Simulation summary

## silicon impurity at the CSL Σ5 (210)[001] symmetric tilt boundary in fcc iridium, one solute atom per 0.83 nm²
RPBE results
remark: the same calculation in r2SCAN missed its lab check
minimum segregation energy over all sites, relative to a substitutional site in bulk Ir (negative if bound): -1.21 eV